First-principles data

## MoS2, doped with 10^20.7 cm⁻³ Nb, grown at 700 °C with anion share 0.65
VASP (PBEsol with hybrid band edges) results
log₁₀ of the valence-band hole concentration in cm⁻³: 20.70
log10 of the solubility limit in cm⁻³: 20.28
dopant chemical potential relative to saturation: 0.416 eV

## MoS2 with 45% WS2, doped with 10^20.7 cm⁻³ Nb, grown at 1100 °C with anion share 0.8
VASP (PBEsol with hybrid band edges) results
log₁₀ of the valence-band hole concentration in cm⁻³: 20.70
acceptor binding energy: 0.181 eV
log10 of the solubility limit in cm⁻³: 20.50
dopant chemical potential relative to saturation: 0.145 eV

## ZnTe grown at 1000 °C (anion share 1) with Li at a doping level of 10^19.5 cm⁻³
Our DFT code (r²SCAN) results
log₁₀ of the valence-band hole concentration in cm⁻³: 19.68
acceptor binding energy: 0.0447 eV
dopant chemical potential relative to saturation: -0.520 eV

## Si, doped with 10^17.2 cm⁻³ Ga, grown at 850 °C
VASP (PBEsol with hybrid band edges) results
log₁₀ of the valence-band hole concentration in cm⁻³: 17.16